With DFT-r2SCAN, we obtain for MoPt(101) surface [P4/mmm] (6.8 Å thick) a γ_surf of 2.39 J m-2.
With r2SCAN+D3(BJ), we obtain for a neutral Se vacancy (site 1 of 3) in HfSn2Se6 [P-3m1] (36-atom cell) (remark: doubtful: the moment doesn't fit the electron count, so bands are partly filled on this k-mesh) a total magnetic moment per cell of 1.237 Bohr magnetons and a largest local spin magnetic moment μ_spin of 0.139 Bohr magnetons.
With DFT-PBEsol, we obtain for tellurium-site selenium in Zr6RuTe2 [P31m] (1/6 substitution) a density of states N(E) averaged over approximately E_F ± 0.4 eV of 0.796 states/eV per atom.
With DFT-PBEsol, we obtain for a neutral titanium-site vacancy in TiMnIrGe [F-43m] (supercell of 32 atoms) (remark: doubtful: the moment doesn't fit the electron count, so bands are partly filled on this k-mesh) a calculated energy of the lowest unoccupied state relative to the highest occupied state of 0.000 eV.
Calculations on sulfur-site arsenic (site 4 of 4) in Ta2NbWS8 [Pmm2] (1/32 substitution) with optB88-vdW (remark: doubtful: it includes the strain energy of another functional's geometry) yield a substitution energy of 2.50 eV.
Calculations on a neutral Mn vacancy in MnCo3Se4 [P-43m] (32-atom cell) with DFT-PBEsol yield a density of states N(E) averaged over approximately E_F ± 0.4 eV of 0.923 states/eV per atom, a total magnetic moment per cell of 0.000 Bohr magnetons and a largest local spin magnetic moment μ_spin of 0.000 Bohr magnetons.
Calculations on Ag4SiSe4 [Cm] with DFT-r2SCAN yield an average volume per atom of 22.8 Å3/atom.
Calculations on CsClF6(11-20) surface [R-3] (7.9 Å thick) with DFT-r2SCAN yield an electron affinity of 4.58 eV.
Calculations on BaPdAs(11-20) surface [P-6m2] (4.3 Å thick) with rev-vdW-DF2 (remark: doubtful) yield a density of states N(E) averaged over approximately E_F ± 0.2 eV of 1.186 states/eV per atom.
Calculations on MoRh2 [Cmcm] with DFT-r2SCAN yield a cell length a of 2.742 Å, a unit-cell edge length b of 14.21 Å and a c-axis length of 4.364 Å.
With DFT-PBEsol, we obtain for Pd6SnSb2(10-10) surface [P-62m] (6.4 Å thick) a γ_surf of 1.22 J m-2.
Calculations on a (110) film of ZrTiCu (about 9 Å thick, with Ag for the outermost Cu) with HISS (remark: doubtful) yield a vacuum work function of 3.81 eV.
Calculations on TiTaMo2 [Cmcm] with EAM (force field) yield an isotropic shear modulus μ (Hill approximation) of 85.98 GPa, an isotropic Young's modulus in the Voigt–Reuss–Hill (VRH) scheme of 225.7 GPa, a Poisson's ratio ν_H in the Hill approximation of 0.312, an aggregate compressional wave velocity V_P of 5.457 km s⁻¹, a polycrystalline transverse sound velocity of 2.851 km s⁻¹ and a Debye temperature from elastic constants of 372.9 K.
Calculations on Hf5TiC3N3 [P3m1] with DFT (LDA) yield a density of states N(E) averaged over approximately E_F ± 0.4 eV of 0.255 states/eV per atom.
With DFT-HSE06, we obtain for Hf2NbGa [P4/mmm] (remark: doubtful: it includes the strain energy of another functional's geometry) a ΔH_f of -0.25 eV atom⁻¹.
With r2SCAN+SOC, we obtain for Ta4InC2As [P-6m2] a density of states N(E) averaged over approximately E_F ± 0.4 eV of 0.363 states/eV per atom.